First-principles data

| compound | symmetry | method | remark | result |
|---|---|---|---|---|
| Sr$_2$CrNbO$_6$ | C2/m | MACE-MPA-0 (machine-learned potential) | not the ground state | volume 12.9 Å³ per atom |
| LaCuSb | P$\bar{6}$m2 | PET-MAD-S 1.6 (machine-learned potential) | without LO-TO splitting | highest zone-center phonon frequency 203 cm⁻¹ |
| Ta$_3$S$_2$ | I4/mmm | r2SCAN+D3(BJ) | - | density of states within about 0.4 eV of the Fermi level 0.503 states/eV per atom; highest zone-centre vibration of the computed cell 317.2 cm⁻¹ |
| PbBrI | P2$_1$/m | vdW-DF2 | - | calculated band gap 2.45 eV |
| Ta$_4$VC$_2$N$_3$ | P3m1 | LDA | - | volume 10.3 Å³ per atom |
| WVGe | P4/nmm | PBEsol+DMFT | - | calculated band gap 0.00 eV |
| ordered HgS$_{0.25}$Se$_{0.25}$Te$_{0.5}$ | I$\bar{4}$2m | MS2 | doubtful: it includes the strain energy of another functional's geometry | formation energy -0.14 eV per atom |
| FrCs$_3$Br$_4$Cl$_4$ | Amm2 | PBEsol | - | formation energy -1.46 eV per atom |